Calculated properties

| compound | symmetry | system | theory | density of states within about 0.2 eV of the Fermi level [states/eV per atom] |
|---|---|---|---|---|
| Pd2Ni2SiGe3 | Pm | - | LAK | 0.341 |
| rhenium molybdenum sulfide (ReMoS$_{4}$) | - | two-dimensional crystal | PW91 | 0.560 |